DFT results

Within SevenNet-l3i5 (machine-learned potential), the (110) surface plane of AuCu$_{2}$Sn$_{3}$ (C2/m) (8.2 Å thin film) is found to have a surface energy of 0.58 J m-2.